Simulation summary

compound	space group	system	functional	result
orthorhombic ordered Ga0.5Al0.5P0.5As0.5	Pmm2, orthorhombic	-	DFT-LDA	static relative permittivity 12.3
monoclinic ordered Hf0.5Ti0.5TaSi4	P2, monoclinic	-	DFT-LDA	near-Fermi-level density of states (DOS, window half-width ≈ 0.4 eV) 0.277 states/eV per atom
Cu2ZnGeSe3Te	Cm	-	DFT (PBEsol)	cell volume per atom 22.7 Å3/atom
trigonal niobium titanium molybdenum sulfide NbTiMoS6	P3m1, trigonal	+2% biaxial strain in the (0001) plane, other dimensions held	optB86b-vdW	calculated band gap Eg 0.00 eV
Hf4CoP	P4/mcc	-2.25% uniaxial strain along [001], other dimensions held	optB88-vdW	calculated band gap Eg 0.00 eV
R-diniobium pentoxide	C2/m, monoclinic	-0.75% biaxial strain in the (100) plane	HSE06 hybrid DFT	longest O bond length in the first coordination shell 2.198 Å
tetragonal magnesium copper gallium selenide Mg2CuGaSe4	I-4, tetragonal	-	DFT (PBEsol)	cell volume per atom 23.9 Å3/atom
hexagonal silver platinum gallium germanide Ag3PtGa3Ge2	P-62m, hexagonal	-	DFT (PBEsol)	enthalpy of formation -0.02 eV atom⁻¹
orthorhombic AsSc4Se3	Cmmm, orthorhombic	+3% uniaxial strain along [010], other dimensions held	HLE17	near-Fermi-level density of states (DOS, window half-width ≈ 0.2 eV) 0.666 states/eV per atom
K2NaUI6	Fm-3m	-	DFT (PBEsol)	magnetization M 0.30 μB per atom
cubic Dy-Ag-Cu compound DyAgCu4	F-43m, cubic	on the lattice of UAgCu4	DFT (PBEsol)	average nearest-neighbor distance 2.618 Å; avg. NN distance at the Dy site (16 neighbors) 2.950 Å
monoclinic cesium lead chloride Cs2PbCl4	C2/m, monoclinic	-	DFT (PBEsol)	calculated band gap Eg 3.18 eV